DFT results

1. InGaZnO4 in a low-density amorphous state at 5.24 g/cm³, In atom (with a share of the trapped electrons; neighbours O at 2.09, 2.14 and 2.18 Å; nearest metal In at 2.90 Å; 3.9 Å from the defect) at an O vacancy holding one H (charge -1; as H on metal; the missing O was bonded to 2 Ga and 1 Zn; nearest metals Ga at 1.8 Å, Ga at 1.9 Å, Zn at 2.4 Å, Zn at 3.1 Å and Zn at 3.3 Å): LAK ΔSCF on r2SCAN geometries (remark: not checked against measurements; a learned potential made the glass; metals trap two of the electrons, and in HSE06 such forms are almost never as stable as charge +1; without the cell's charged background, about 0.2 eV higher per unit of positive charge) ΔBE(In 3d) relative to the In mean in the defect-free film -0.59 eV